DFT results

crystal & space group & case & functional & remark & result \\
\hline
Mg2HgZnS4 & P3m1 & - & MACE-MPA-0 (machine-learned potential) & - & elastic constant C44 17.71 GPa; Poisson's ratio (Hill average) 0.340; longitudinal speed of sound in a polycrystal 4.590 km/s; transverse speed of sound in a polycrystal 2.261 km/s; elastic Debye temperature 264.3 K \\
hexagonal SnAgSc & No. 187 & at the lattice parameters of ScAgGa & PBEsol & - & resistivity times mean free path, ρλ (in the basal plane) 16.39 10⁻¹⁶ Ω m²; resistivity times mean free path, ρλ (along c) 9.605 10⁻¹⁶ Ω m² \\
Y2ZnIn & I4/mmm & - & optB88-vdW & - & density of states within about 0.4 eV of the Fermi level 0.697 states/eV per atom \\
MgPtCuPb & F-43m & - & HSE06 & - & elastic constant C44 37.93 GPa; Poisson's ratio (Hill average) 0.431 \\
cubic AlCuNiTi & No. 216 & +0.5% (001) biaxial strain & MACE-MPA-0 (machine-learned potential) & without LO-TO splitting & top optical phonon 285 cm⁻¹ \\
rhombohedral Al$_3$RuZr$_2$ & No. 166 & - & HSE06 & - & computed band gap 0.00 eV \\
trigonal CdCa$_2$Te$_3$ & No. 164 & at the lattice parameters of Ca$_2$MgTe$_3$ & DD-r2SCANH & - & computed smallest direct gap 2.768 eV \\
trigonal ordered HfS$_{0.5}$SeTe$_{0.5}$ & No. 156 & - & r2SCAN+D3(BJ) & - & volume 25.8 Å³ per atom \\
tetragonal InZn$_2$MgCa & No. 119 & at the lattice parameters of CaMgZn$_2$Al & r2SCAN & without LO-TO splitting & top optical phonon 262 cm⁻¹ \\
monoclinic Zn$_3$NCl$_2$I & No. 6 & - & PBEsol & - & elastic Debye temperature 211.6 K \\
rhombohedral BiAuS$_2$ & No. 166 & - & HISS & - & computed band gap 1.55 eV \\
hexagonal Ni$_2$Ta & No. 191 & - & HSE06 & - & density of states within about 0.2 eV of the Fermi level 0.688 states/eV per atom; mean Fermi velocity 6.865 10⁵ m/s \\